First-principles data

Q: What does r2SCAN+rVV10 give for the band of the torsion of OH bonded to Si (mixed with the bend of OH bonded to Al; one mode per cell) at the reacting site before the step Al-O-H* + Hf(NMe2)4 → Al-O-Hf(NMe2)3* + HNMe2 (earlier: AlMe3 monomer binds at O-H and loses Me as CH4, then H2O replaces the grafted group's Me with OH, releasing CH4 (twice)) on alpha-cristobalite SiO₂ (101) surface carrying 4.9 × 10¹⁴ single silanols/cm² (1.6 nm² cell)?
A: The contrib. of named motion to band is 65 %.